formula, space group, case, functional, remark, electron affinity χ [eV]
MgGaAs, "C2, No. 5", "(001) facet, 22.5 Å thick layer", WC, -, 3.07
Na2ZrSe3, "C2/m, No. 12", "(010) facet, 6.0 Å thick layer", mBEEF, -, 4.73
InGaAl2O6, C2/c, "(001) surface, 10.4 Å film", HSE06, -, 4.63
Ag2PbBr4, "C2/m, No. 12", "(110) facet, 12.7 Å thick layer", HSE06, -, 3.63
Sb6SeTe8, "C2/m, No. 12", "nanosheet, thickness of 2 layers", TASK, -, 3.78
CsCaSbBr6, "P312, No. 149", "(11-20) facet, 14.7 Å thick layer", SCAN+rVV10, -, 3.45
MgCu2GeSe4, "I-42m, No. 121", "(100) facet, 11.4 Å thick layer", PBEsol, -, 5.07
Tl2SeCl2Br4, "I4/m, No. 87", "(101) facet, 11.6 Å thick layer", HSE06, -, 4.47
Rb2CdFCl3, "Immm, No. 71", "(010) facet, 12.9 Å thick layer", HSE12s, -, 2.28
RhAsS, "Pca21, No. 29", "(010) facet, 17.3 Å thick layer", r²SCAN, -, 4.64
Rb2HfCl6, -, "(10-11) film, about 12 Å thick ({111} on the underlying cubic axes), with K for the outermost Rb", HSE12, "doubtful: the cells may differ in a second way, such as a distortion that only some of them made, so their differences needn't come from the stated change", 2.36
P, P-3m1, "sheet, 1 layer", rev-vdW-DF2, -, 4.38